Simulation summary

r²SCAN+U gives AlFe3O6 in R3, #146 a V/N of 10 Å³ per atom.
PBE gives FeSr2O3Br in P4/nmm, #129 a magnetization M of 0.0 Bohr magnetons per atom.
r2SCAN predicts that CuCaSrH6 in F-43m, #216 has an enthalpy of formation of -0.3 eV per atom.
As measured, ZnTe (F-43m) has a band gap of 2.2 eV (sphalerite). HSE06 gives zinc-blende ZnTe a theoretical band gap of 2.2 eV.
the RPA on formation and cohesion (on PBEsol's orbitals) gives LiAlGe in F-43m a formation energy from exact exchange plus RPA correlation (EXX+RPA) of -0.37 eV per atom and a cohesive energy in the random-phase approximation of 3.15 eV per atom.
r²SCAN+U+rVV10 gives VBr2Cl in Fddd, #70 a magnetization M of 0.0 Bohr magnetons per atom.
r2SCAN gives PdTiP8 in P-31c, #163 a magnetization M of 0.0 Bohr magnetons per atom.
HSE06 gives CuCeCsSe3 in Cmcm, #63 a theoretical lowest direct bandgap of 1.74 eV.
r²SCAN+rVV10 predicts that NiI in F-43m, #216 has a crystal density of 6.36 g cm⁻³, a formation energy with respect to competing phases of 393 meV/atom, a cohesive energy (E_coh) of 3.04 eV per atom and a DOS(EF) of 1.05 per eV per atom.
PBE gives ZnNaKTe2 in C2/m, #12 a magnetization M of 0.0 Bohr magnetons per atom.
PBE gives PdRb2I2Br4 in I4/mmm, #139 a theoretical lowest direct bandgap of 0.72 eV.
r²SCAN+U gives HfMnCsF7 in Amm2, #38 a magnetization M of 0.0 Bohr magnetons per atom.
PBEsol+U+V gives Cs4Ni3F12 in P2/m (element: Ni) a mean linear-response U of 6.98 eV, a metal–ligand Hubbard ⟨V⟩ (LR) of 1.07 eV and a d-orbital contribution to the valence band maximum from PBEsol+U+V of 23 %.
r2SCAN gives LuHfTaB6 in P-6m2 a magnetization M of 0.0 Bohr magnetons per atom.
r2SCAN predicts that Nb2Zr5O12 in Imm2, #44 has a V/N of 13 Å³ per atom.
r²SCAN+rVV10 gives ScCsCl3 in P63/mmc, #194 (remark: the magnetic order is undecided) a largest local moment of 0.27 μ_B, a saturation magnetisation μ_0M_s of 0.00 T, an absolute value of the spin polarization at EF of 0.0 % and a lowest energy among non-FM spin configurations, referenced to FM of -1 meV per magnetic atom.